Calculated properties

Task: estimate the r2SCAN+rVV10 result for Cd5P2I4 (Pm).
Answer: E_f -0.4 eV atom⁻¹

Q: What does r²SCAN give for Nb2VMoSe6 (P6322)?
A: The magnetic moment per atom is 0.3 μB/atom.